Relaxed structures from a DFT study of (CH3)3CNH2 adsorbed on Rh(111) precovered with 2.5 Me-amd per nm²

They can include metastable forms and reference structures, such as a clean host or a free molecule. Learned potentials proposed many of the starting structures, and made any amorphous part.

A slab (C20H47N9Rh100), relaxed in rev-vdW-DF2 with the first 50 atoms held:
176
Lattice="13.4753 0 0 -6.7377 11.67 0 0 0 25" pbc="T T F"
Rh 0 1.556 6
Rh 2.695 1.556 6
Rh 5.39 1.556 6
Rh 8.085 1.556 6
Rh 10.78 1.556 6
Rh -1.347 3.89 6
Rh 1.348 3.89 6
Rh 4.043 3.89 6
Rh 6.738 3.89 6
Rh 9.433 3.89 6
Rh -2.695 6.224 6
Rh 0 6.224 6
Rh 2.695 6.224 6
Rh 5.39 6.224 6
Rh 8.085 6.224 6
Rh -4.043 8.558 6
Rh -1.347 8.558 6
Rh 1.348 8.558 6
Rh 4.043 8.558 6
Rh 6.738 8.558 6
Rh -5.39 10.892 6
Rh -2.695 10.892 6
Rh 0 10.892 6
Rh 2.695 10.892 6
Rh 5.39 10.892 6
Rh 1.348 0.778 8.2
Rh 4.043 0.778 8.2
Rh 6.738 0.778 8.2
Rh 9.433 0.778 8.2
Rh 12.128 0.778 8.2
Rh 0 3.112 8.2
Rh 2.695 3.112 8.2
Rh 5.39 3.112 8.2
Rh 8.085 3.112 8.2
Rh 10.78 3.112 8.2
Rh -1.347 5.446 8.2
Rh 1.348 5.446 8.2
Rh 4.043 5.446 8.2
Rh 6.738 5.446 8.2
Rh 9.433 5.446 8.2
Rh -2.695 7.78 8.2
Rh 0 7.78 8.2
Rh 2.695 7.78 8.2
Rh 5.39 7.78 8.2
Rh 8.085 7.78 8.2
Rh -4.043 10.114 8.2
Rh -1.347 10.114 8.2
Rh 1.348 10.114 8.2
Rh 4.043 10.114 8.2
Rh 6.738 10.114 8.2
Rh 1.351 2.335 10.336
Rh 8.091 4.666 10.342
Rh -0.001 9.333 10.343
Rh 5.391 9.337 10.341
Rh 2.7 -0.001 10.372
Rh -1.355 2.346 10.376
Rh 4.049 2.346 10.37
Rh 6.752 2.321 10.371
Rh 9.422 2.33 10.376
Rh -2.679 4.673 10.412
Rh 0 4.671 10.367
Rh 2.711 4.661 10.36
Rh 5.394 4.665 10.373
Rh -4.034 7.005 10.365
Rh -1.338 6.988 10.411
Rh 1.343 6.995 10.373
Rh 4.055 6.997 10.367
Rh 6.724 6.992 10.383
Rh -5.389 9.349 10.379
Rh -2.692 9.344 10.377
Rh 2.693 9.353 10.378
Rh -6.723 11.663 10.369
Rh -1.359 11.663 10.372
Rh 1.346 11.669 10.372
Rh 4.033 11.667 10.375
Rh 0.016 1.554 12.495
Rh 2.697 1.573 12.499
Rh 5.393 1.553 12.496
Rh 10.805 1.561 12.508
Rh 1.373 3.87 12.485
Rh 6.759 3.881 12.498
Rh 9.426 3.879 12.517
Rh 2.695 6.241 12.489
Rh 8.07 6.216 12.505
Rh -4.056 8.543 12.505
Rh -1.335 8.566 12.519
Rh 1.34 8.564 12.512
Rh 4.043 8.564 12.501
Rh 6.728 8.559 12.514
Rh -0.013 10.876 12.503
Rh 5.4 10.89 12.502
Rh -1.321 3.876 12.643
Rh 4.05 3.893 12.634
Rh -2.753 6.244 12.648
Rh 0.024 6.212 12.649
Rh -2.699 10.883 12.648
Rh 8.093 1.546 12.651
Rh 5.378 6.221 12.669
Rh -5.378 10.889 12.659
Rh 2.701 10.897 12.652
N 8.126 1.367 14.696
N -1 3.901 14.703
N 4.105 4.002 14.679
N 0.301 5.83 14.677
N 5.203 6.057 14.714
N -5.184 10.999 14.704
N -2.852 10.963 14.699
N 2.645 11.074 14.698
H 2.715 2.445 14.829
H 7.149 3.212 14.826
N -2.613 6.331 14.806
H 5.893 8.023 14.831
H 3.976 9.472 14.775
H -0.763 11.062 14.769
H 6.209 11.155 14.803
H -2.153 5.41 14.915
H 8.214 5.508 14.917
H -1.872 7.037 14.906
H 1.065 7.752 14.95
H 8.704 8.014 14.899
H 11.054 2.397 14.978
C 8.701 0.35 15.349
C -0.066 4.69 15.269
C 4.714 4.984 15.349
H 2.235 6.472 15.337
H -0.777 1.906 15.433
C 3.572 2.854 15.398
C 1.165 6.754 15.408
C -4.017 11.018 15.355
H 4.317 2.041 15.477
C 7.371 2.343 15.469
C -1.49 2.749 15.453
C 5.649 7.193 15.514
C 3.352 10.058 15.469
C -1.61 10.917 15.461
C 7.06 10.998 15.486
H 9.334 4.404 15.746
H 6.402 1.935 15.812
C 8.843 5.388 15.82
C -4.206 7.882 15.841
C -3.593 6.494 15.919
H -3.413 8.643 15.866
H 2.663 9.349 15.966
H -1.457 9.936 15.957
H 6.898 10.031 16
H 6.562 6.973 16.094
H 5.186 0.04 16.229
H 0.298 0.135 16.241
H 4.864 7.545 16.209
H 4.024 10.499 16.23
H 7.929 2.707 16.349
H 3.211 3.109 16.408
H -1.716 3.003 16.507
H 0.88 6.835 16.474
C 0.521 4.306 16.61
H 0.594 3.215 16.696
H 1.527 4.725 16.724
H 8.191 5.385 16.709
H 8.588 8.057 16.69
C 8.571 0.286 16.857
C 4.856 4.878 16.855
C -4.027 11.123 16.868
H 5.1 3.848 17.149
H 2.601 0.507 17.177
H 7.554 0.556 17.172
H 5.651 5.531 17.228
C -2.812 6.349 17.24
H 2.052 10.957 17.243
H 9.263 0.996 17.344
H -2.376 5.342 17.327
H -1.996 7.089 17.297
H -4.863 10.563 17.302
H -3.104 10.738 17.313
H 3.925 5.161 17.375
H -0.093 4.671 17.45
H -3.479 6.508 18.101

A slab (C20H47N9Rh100), relaxed in rev-vdW-DF2 with the first 50 atoms held:
176
Lattice="13.4753 0 0 -6.7377 11.67 0 0 0 25" pbc="T T F"
Rh 0 1.556 6
Rh 2.695 1.556 6
Rh 5.39 1.556 6
Rh 8.085 1.556 6
Rh 10.78 1.556 6
Rh -1.347 3.89 6
Rh 1.348 3.89 6
Rh 4.043 3.89 6
Rh 6.738 3.89 6
Rh 9.433 3.89 6
Rh -2.695 6.224 6
Rh 0 6.224 6
Rh 2.695 6.224 6
Rh 5.39 6.224 6
Rh 8.085 6.224 6
Rh -4.043 8.558 6
Rh -1.347 8.558 6
Rh 1.348 8.558 6
Rh 4.043 8.558 6
Rh 6.738 8.558 6
Rh -5.39 10.892 6
Rh -2.695 10.892 6
Rh 0 10.892 6
Rh 2.695 10.892 6
Rh 5.39 10.892 6
Rh 1.348 0.778 8.2
Rh 4.043 0.778 8.2
Rh 6.738 0.778 8.2
Rh 9.433 0.778 8.2
Rh 12.128 0.778 8.2
Rh 0 3.112 8.2
Rh 2.695 3.112 8.2
Rh 5.39 3.112 8.2
Rh 8.085 3.112 8.2
Rh 10.78 3.112 8.2
Rh -1.347 5.446 8.2
Rh 1.348 5.446 8.2
Rh 4.043 5.446 8.2
Rh 6.738 5.446 8.2
Rh 9.433 5.446 8.2
Rh -2.695 7.78 8.2
Rh 0 7.78 8.2
Rh 2.695 7.78 8.2
Rh 5.39 7.78 8.2
Rh 8.085 7.78 8.2
Rh -4.043 10.114 8.2
Rh -1.347 10.114 8.2
Rh 1.348 10.114 8.2
Rh 4.043 10.114 8.2
Rh 6.738 10.114 8.2
Rh 2.699 0.002 10.341
Rh 0.001 4.67 10.34
Rh 6.735 7 10.348
Rh 2.696 9.341 10.338
Rh 5.405 0.021 10.42
Rh 8.083 0.003 10.371
Rh -1.335 2.33 10.364
Rh 1.335 2.329 10.379
Rh 4.057 2.331 10.372
Rh 6.761 2.326 10.421
Rh 9.427 2.325 10.373
Rh -2.701 4.681 10.373
Rh 2.703 4.679 10.389
Rh 5.407 4.652 10.372
Rh 8.077 4.66 10.367
Rh -1.362 7.001 10.369
Rh 1.35 7.001 10.36
Rh 4.036 6.994 10.369
Rh 9.432 7 10.376
Rh -5.377 9.329 10.371
Rh -2.708 9.336 10.373
Rh -0.014 9.354 10.365
Rh 5.396 9.353 10.372
Rh -6.735 11.668 10.373
Rh 4.057 11.662 10.361
Rh 2.68 1.55 12.502
Rh 10.783 1.57 12.484
Rh -1.348 3.895 12.503
Rh 1.336 3.899 12.517
Rh 4.01 3.898 12.514
Rh 9.441 3.89 12.5
Rh -0.002 6.219 12.501
Rh 5.391 6.229 12.511
Rh 8.061 6.221 12.507
Rh 6.734 8.542 12.504
Rh -1.328 8.558 12.499
Rh 1.351 8.565 12.488
Rh 4.045 8.554 12.501
Rh -5.372 10.884 12.497
Rh -2.71 10.893 12.512
Rh 2.715 10.862 12.494
Rh -0.009 1.551 12.647
Rh 6.744 3.893 12.636
Rh -2.69 6.23 12.648
Rh -0.005 10.876 12.63
Rh 5.394 10.889 12.64
Rh 8.111 1.506 12.655
Rh 5.355 1.592 12.664
Rh 2.691 6.227 12.675
Rh -4.035 8.547 12.65
N 8.388 1.006 14.664
N -0.139 1.395 14.685
N 5.219 2.034 14.684
N 6.718 3.814 14.677
N -2.736 6.402 14.695
N -3.976 8.377 14.698
N 0.167 10.879 14.67
N 5.458 11.038 14.688
H 3.525 0.812 14.785
H 9.662 2.656 14.78
H 0.584 3.342 14.803
H -1.833 4.521 14.816
N 2.394 6.653 14.81
H 2.482 7.68 14.751
H 4.186 9.399 14.812
H -5.348 9.949 14.799
H 7.523 5.739 14.852
H 1.383 6.468 14.894
H -1.399 9.512 14.858
H 4.927 5.593 15.019
C 12.848 0.338 15.337
C 6.013 2.895 15.337
C -3.297 7.425 15.347
C 1.068 11.645 15.291
C 9.397 1.777 15.387
H 2.946 4.106 15.362
H 8.608 4.457 15.418
C 7.551 4.772 15.392
C -0.496 9.819 15.414
C 4.297 1.216 15.465
H 10.329 1.2 15.539
C 0.446 2.472 15.465
C -2.02 5.394 15.465
H 0.142 8.918 15.518
C -4.669 9.401 15.473
C 4.883 9.953 15.465
H 4.905 7.287 15.556
H -1.031 5.754 15.815
C 4.604 6.267 15.83
H 5.652 9.237 15.813
H 4.798 0.349 15.933
H 1.441 2.206 15.867
H -3.973 10.143 15.913
C 3.1 6.158 16.034
H 3.781 1.798 16.249
H -0.206 2.785 16.303
C 2.697 4.707 16.253
H -2.597 5.043 16.341
H 8.193 8.964 16.283
H 4.311 10.315 16.34
H 9.035 2.139 16.367
H 1.615 4.627 16.44
H 7.205 4.96 16.421
H -0.814 10.143 16.423
C 1.434 11.307 16.723
C 13.044 0.241 16.837
C 6.113 2.818 16.848
H 5.129 5.988 16.758
H 1.515 10.218 16.846
C -3.145 7.506 16.853
H 9.126 0.083 17.018
H 0.521 0.697 17.134
H 3.224 4.292 17.127
H 2.946 8.078 17.068
H 5.799 1.837 17.217
H 7.147 2.985 17.175
C 2.652 7.026 17.221
H -2.146 7.17 17.161
H -3.284 8.528 17.218
H 6.312 10.869 17.172
H 5.484 3.579 17.339
H 1.558 6.986 17.349
H 12.242 0.767 17.384
H -3.881 6.862 17.365
H 0.665 11.659 17.43
H 3.118 6.676 18.155

A slab (C20H47N9Rh100), relaxed in rev-vdW-DF2 with the first 50 atoms held:
176
Lattice="13.4753 0 0 -6.7377 11.67 0 0 0 25" pbc="T T F"
Rh 0 1.556 6
Rh 2.695 1.556 6
Rh 5.39 1.556 6
Rh 8.085 1.556 6
Rh 10.78 1.556 6
Rh -1.347 3.89 6
Rh 1.348 3.89 6
Rh 4.043 3.89 6
Rh 6.738 3.89 6
Rh 9.433 3.89 6
Rh -2.695 6.224 6
Rh 0 6.224 6
Rh 2.695 6.224 6
Rh 5.39 6.224 6
Rh 8.085 6.224 6
Rh -4.043 8.558 6
Rh -1.347 8.558 6
Rh 1.348 8.558 6
Rh 4.043 8.558 6
Rh 6.738 8.558 6
Rh -5.39 10.892 6
Rh -2.695 10.892 6
Rh 0 10.892 6
Rh 2.695 10.892 6
Rh 5.39 10.892 6
Rh 1.348 0.778 8.2
Rh 4.043 0.778 8.2
Rh 6.738 0.778 8.2
Rh 9.433 0.778 8.2
Rh 12.128 0.778 8.2
Rh 0 3.112 8.2
Rh 2.695 3.112 8.2
Rh 5.39 3.112 8.2
Rh 8.085 3.112 8.2
Rh 10.78 3.112 8.2
Rh -1.347 5.446 8.2
Rh 1.348 5.446 8.2
Rh 4.043 5.446 8.2
Rh 6.738 5.446 8.2
Rh 9.433 5.446 8.2
Rh -2.695 7.78 8.2
Rh 0 7.78 8.2
Rh 2.695 7.78 8.2
Rh 5.39 7.78 8.2
Rh 8.085 7.78 8.2
Rh -4.043 10.114 8.2
Rh -1.347 10.114 8.2
Rh 1.348 10.114 8.2
Rh 4.043 10.114 8.2
Rh 6.738 10.114 8.2
Rh 1.354 2.338 10.338
Rh 9.431 2.336 10.341
Rh 0.003 9.326 10.345
Rh 5.391 9.331 10.334
Rh 2.699 -0.001 10.368
Rh 10.782 0.003 10.36
Rh -1.346 2.349 10.374
Rh 4.047 2.346 10.363
Rh 6.735 2.342 10.37
Rh -2.695 4.667 10.371
Rh -0.005 4.66 10.373
Rh 2.727 4.669 10.42
Rh 5.397 4.685 10.42
Rh 8.076 4.664 10.366
Rh -4.03 6.994 10.378
Rh -1.356 6.993 10.371
Rh 1.362 6.987 10.379
Rh 4.046 6.995 10.373
Rh 6.729 6.993 10.374
Rh -5.386 9.345 10.37
Rh -2.692 9.349 10.372
Rh 2.7 9.343 10.373
Rh -6.718 11.667 10.364
Rh -1.356 11.669 10.385
Rh 1.361 11.661 10.379
Rh 5.386 1.524 12.511
Rh 8.087 1.546 12.51
Rh -0.004 1.56 12.502
Rh 2.677 1.557 12.492
Rh 10.775 1.565 12.504
Rh 1.341 3.875 12.503
Rh 9.421 3.871 12.499
Rh 0.01 6.246 12.5
Rh 8.085 6.231 12.505
Rh -4.052 8.531 12.503
Rh -1.334 8.56 12.51
Rh 1.342 8.562 12.518
Rh 4.045 8.584 12.497
Rh 6.734 8.566 12.498
Rh 0.003 10.877 12.509
Rh 5.402 10.893 12.481
Rh -1.351 3.896 12.648
Rh 6.753 3.88 12.623
Rh -2.69 6.224 12.649
Rh 2.685 6.219 12.637
Rh -5.393 10.885 12.643
Rh -2.711 10.876 12.649
Rh 4.059 3.834 12.662
Rh 5.364 6.263 12.665
Rh 2.693 10.898 12.67
H 2.51 2.464 14.7
N 4.427 3.314 14.655
N 6.708 3.773 14.663
N -1.474 4.041 14.696
N -2.552 6.109 14.695
N 2.776 6.226 14.684
N 5.075 6.596 14.694
N -5.247 10.872 14.691
N -2.918 10.913 14.697
H 10.614 0.054 14.795
H -0.293 2.323 14.811
H 8.787 3.542 14.773
H 0.896 5.323 14.79
H 7.134 6.927 14.817
H -3.196 8.097 14.787
H 3.855 10.074 14.801
H 6.167 10.613 14.79
H -0.844 10.803 14.771
N 3.245 10.907 14.791
H 7.695 0.597 15.104
H 0.934 9.603 15.101
C 5.58 3.507 15.317
C -2.066 5.049 15.347
C 3.904 6.505 15.338
C -4.084 10.923 15.348
C 3.282 2.813 15.411
C 7.961 3.978 15.374
C 1.534 5.979 15.407
C -0.926 2.938 15.474
H 8.192 5.05 15.494
C 6.246 6.993 15.466
C -3.041 7.245 15.47
C -1.686 10.922 15.47
C 6.999 10.862 15.47
H 0.962 6.91 15.583
H 6.18 8.042 15.813
H 0.04 0.179 15.921
H 11.756 2.273 15.875
H 5.208 0.21 16.004
C 8.305 0.523 16.021
H 2.809 3.599 16.03
H -4.013 7.037 15.96
H 2.193 8.764 16.026
C 1.548 9.655 16.016
C 2.402 10.917 16.024
H 8.962 1.406 16.055
H 3.546 1.958 16.056
H -2.315 7.566 16.241
H -1.633 10.09 16.198
H -0.297 3.284 16.315
H 6.413 6.347 16.347
H 7.014 10.105 16.276
H 7.985 3.49 16.361
H 1.693 5.466 16.372
C 5.601 3.396 16.831
C 3.885 6.747 16.836
H 7.643 0.548 16.901
C -2.182 4.979 16.856
H 0.89 9.622 16.899
C -4.111 10.976 16.863
H 4.465 7.647 17.084
H 10.725 0.136 17.241
H 5.989 2.414 17.151
H 11.105 3.949 17.186
H -2.999 5.607 17.226
H 2.871 6.888 17.219
H 3.988 10.02 17.236
C 3.342 10.913 17.241
H -4.895 11.66 17.215
H 4.601 3.516 17.259
H 6.251 4.164 17.27
H -1.251 5.316 17.344
H -4.335 9.979 17.282
H -3.157 11.308 17.282
H 4.347 5.911 17.384
H 2.763 10.909 18.178
